compound  symmetry  case  theory  remark  result  measured
Li6NH3  C2/c  -  PBE  -  shear elastic modulus 15 GPa; Young's modulus (Y) 36 GPa  -
FeMn5Si2  P4/mmm  -  r2SCAN  the magnetic order is undecided  net magnetization 1.05 μ_B/atom  -
Cr2ZnO4  Fd-3m  -  r²SCAN+U, quasi-harmonic to first order  -  directionally averaged coefficient of linear thermal expansion αL at 300 K from r2SCAN+U 5.0 ppm/°C; mean linear thermal expansion coefficient from 300 to 1000 K calculated with r2SCAN+U 6.6 ppm/°C; average Grüneisen parameter at 300 K (r2SCAN+U) 1.00  linear thermal expansion coefficient = 8.72 10⁻⁶/K (spinel)
LaCuOS  P4/nmm  gap: HSE06, wavelength: 589, thickness: 500  r²SCAN with independent particles and HSE06's gap, at long wavelengths  -  static refractive index in the independent-particle approximation 2.47; Δn(ω→0) in the IPA 0.105  -
BeCm2TiO6  R3  -  HSE06  -  calculated smallest valence-to-conduction band separation at the same k-point 5.21 eV  -
Pd3Na2Rb4H6  C2/m  -  HSE06  -  calculated smallest valence-to-conduction band separation at the same k-point 1.13 eV  -
Al2Co3Na3O9  P321  -  r²SCAN+U  -  net magnetization 0.00 μ_B/atom  -
BaTiB2O6  P63/m  -  r²SCAN+rVV10  -  net magnetization 0.00 μ_B/atom  -